DFT results

Rb2V2Br5Cl (Amm2) was studied in DFT (r2SCAN) (remark: not the ground state; doubtful: the reference from which the result counts may be unsound), where its ΔE_mix vs. P63/mmc RbVBr3 and P63/mmc RbVCl3 equals -7.132 meV/atom.